RbAuC2 (P4/mmm), (110)-oriented surface, 9.5 Å slab by GGA-PBEsol => surface energy 0.13 J m⁻²
CoNi3Al3 (Imm2), (100)-oriented surface, 4.0 Å slab by HSE (remark: doubtful: the cells may be in different spin or electronic states, so their differences needn't come from the stated change) => workfunction 4.30 eV
TiPt2Al4 (R-3m), (0001)-oriented surface, 13.8 Å slab by r²SCAN => workfunction 4.33 eV
Mg2Ni3O8 (C2/m), S_O defect (next to 1 Mg and 2 Ni), substituted fraction x = 1/16 by PBEsol+DMFT => highest long-lived on-site d-electron moment in the paramagnetic (PM) phase 0.882 μ_B, max. d-shell μ_inst 1.339 μ_B
cesium calcium bromide (CsCaBr3) (Cmcm), (100)-oriented surface, 8.6 Å slab by r²SCAN => valence band maximum below the vacuum level 6.08 eV
WAl4 (P1), Pb_W defect (11-fold site), substituted fraction x = 1/6 by HSE (remark: doubtful: it includes the strain energy of another functional's geometry) => substitutional energy 3.44 eV
Ag15HgAl8 (C2/m) by GGA-PBEsol => D(E) averaged from about 0.4 eV below to about 0.4 eV above E_F 0.256 states/eV per atom
Sc2TaNbO8 (Immm) by MS-PBEl (remark: doubtful: the cell and its end members may not have kept one structure) => ΔE_mix vs. Cmmm ScTaO4 and Cmmm ScNbO4 -0.003 meV per atom